Calculated properties

Task: estimate the r2SCAN result for the (100) Hg₂Cd₃SeS₄ surface (space group I4̄m2).
Answer: surface energy 0.36 J/m²

Q: What does PBEsol give for the (101̄0) V₃Cr₂Ga surface (space group P3̄m1) (spin polarization neglected)?
A: The surface energy is 3.03 J/m².

Task: estimate the r2SCAN result for the (112) Mn₃CuAl₄ surface (space group Pmmm).
Answer: surface energy 1.47 J/m²

Task: estimate the r2SCAN result for the (0001) Zr₅Ir₃ surface (space group P6₃/mcm).
Answer: surface energy 1.70 J/m²

Task: estimate the r2SCAN result for the (210) LiCaBi surface (space group Pnma).
Answer: surface energy 0.61 J/m²

Q: What does r2SCAN give for the (110) Cd₃SiO₅ surface (space group P4̄3m)?
A: The surface energy is 0.94 J/m².

Task: estimate the r²SCAN+rVV10 result for the (010) SiI₂Br surface (space group C2/m).
Answer: surface energy 0.10 J/m²

Q: What does r2SCAN give for the (100) half-Heusler ZrIrSb surface?
A: The surface energy is 1.97 J/m².

Task: estimate the r2SCAN result for the (112̄1) HfRhGa surface (space group P6̄2m).
Answer: surface energy 1.73 J/m²

Task: estimate the r2SCAN result for the (101̄4) double perovskite La₂MgGeO₆ surface.
Answer: surface energy 1.22 J/m²

Q: What does r2SCAN give for the (0001) HfMn₆Sn₆ surface (space group P6/mmm)?
A: The surface energy is 0.81 J/m².

Task: estimate the r2SCAN result for the (100) Mn₁₂Fe₁₇ surface (space group I4̄3m).
Answer: surface energy 1.98 J/m²

Q: What does r2SCAN give for the (110) Ti₂Sn₃O₁₀ surface (space group Cmm2)?
A: The surface energy is 1.23 J/m².

Q: What does r2SCAN give for the (103) BaCr₂As₂ surface (space group I4/mmm)?
A: The surface energy is 0.74 J/m².

Task: estimate the r2SCAN result for the (100) surface of Fe13Rh3 (space group P4/mmm).
Answer: surface energy 2.56 J/m²

Q: What does r2SCAN give for the (011) surface of ZrMoN2 (space group Pnma)?
A: The surface energy is 2.14 J/m².